individual Mg adatom at the Ir(111) B-step with triangular microfacets | transition-state theory on r²SCAN+rVV10 (remark: this method missed its lab check on barriers; the program warned about an electronic state) | per-path rate constant for interlayer hopping down the step at 25 °C: 310000 s⁻¹ | per-path rate constant for interlayer hopping down the step at 100 °C: 8e+06 s⁻¹ | per-path rate constant for interlayer hopping down the step at 250 °C: 3.3e+08 s⁻¹ | per-path rate constant for interlayer hopping down the step at 400 °C: 2.6e+09 s⁻¹